Compound  Symmetry  System  Method  Remark  Result
BaCaSi<sub>4</sub>  C222<sub>1</sub>  +0.75% biaxial strain in the (010) plane  vdW-DF2  -  density of electronic states g(E) within roughly 0.4 eV on either side of the Fermi level 0.202 states/eV per atom
WReO<sub>6</sub>  P4/mbm  -  DFT-r2SCAN  -  density of electronic states g(E) within roughly 0.4 eV on either side of the Fermi level 0.162 states/eV per atom
CaHfAl<sub>5</sub>Sb<sub>5</sub>  Cm  +1% biaxial strain in the (010) plane  DFT-PBEsol  -  density of electronic states g(E) within roughly 0.4 eV on either side of the Fermi level 0.433 states/eV per atom; strain energy 0.876 meV/atom; ⟨σ<sub>∥</sub>⟩ (tension positive) 0.716 GPa
Co<sub>3</sub>N<sub>4</sub>  Fd-3m  -  DFT-PBE  -  density of electronic states g(E) within roughly 0.4 eV on either side of the Fermi level 0.764 states/eV per atom
CoGe  Pnma  -  DFT-PBE  doubtful  density of electronic states g(E) within roughly 0.4 eV on either side of the Fermi level 0.697 states/eV per atom
MnFe<sub>2</sub>Ni<sub>3</sub>  C2/m  -1.5% biaxial strain in the (100) plane  DFT-PBE  -  density of electronic states g(E) within roughly 0.4 eV on either side of the Fermi level 1.034 states/eV per atom; degree of spin polarisation around E<sub>F</sub> 7.21 %; max. atomic spin moment m<sub>s</sub> 2.644 Bohr magnetons
Pt<sub>4</sub>GeSi<sub>3</sub>  Pmc2<sub>1</sub>  -  DFT-PBEsol  -  density of electronic states g(E) within roughly 0.4 eV on either side of the Fermi level 0.249 states/eV per atom
MgAl  R-3m  -  PBE+D4  -  density of electronic states g(E) within roughly 0.4 eV on either side of the Fermi level 0.402 states/eV per atom
TaWO<sub>4</sub>  Pmn2<sub>1</sub>  -  DFT-PBEsol  -  density of electronic states g(E) within roughly 0.4 eV on either side of the Fermi level 0.379 states/eV per atom
Nb<sub>8</sub>CN<sub>7</sub>  C2/m  +1% uniaxial strain along [100]  DFT (LDA)  -  density of electronic states g(E) within roughly 0.4 eV on either side of the Fermi level 0.283 states/eV per atom
ZrWSe<sub>4</sub>  Pc  -  DFT-PBE  -  density of electronic states g(E) within roughly 0.4 eV on either side of the Fermi level 0.520 states/eV per atom
WTi<sub>2</sub>VS<sub>8</sub>  Cmm2  -  DFT (LDA)  -  density of electronic states g(E) within roughly 0.4 eV on either side of the Fermi level 0.628 states/eV per atom